r2SCAN predicts that Y6Pt7Cu (space group R-3) has a formation enthalpy of -1.18 eV atom⁻¹.

r²SCAN+rVV10 gives RhIr2S4 (space group C2/m) a formation enthalpy of -0.52 eV atom⁻¹.

r2SCAN gives Li3Al2O4 (space group P-3m1) a formation enthalpy of -2.62 eV atom⁻¹.

r2SCAN gives BaMg2(AsO4)2 (space group R-3) a formation enthalpy of -2.35 eV atom⁻¹.